compound; case; method; shortest Rh-C distance (center to ligand) [Å]; longest Rh-C distance (center to ligand) [Å]; Rh-N distance (center to ligand) [Å]; C-Rh-Cp angle [degrees]; C-Rh-N angle [degrees]; Cp-Rh-N angle [degrees]
gaseous RhCp(CO)(N2); name: carbonyl(cyclopentadienyl)(dinitrogen)rhodium; ωB97X-D3(BJ); 1.855; 2.289; 1.973; 134; 93; 133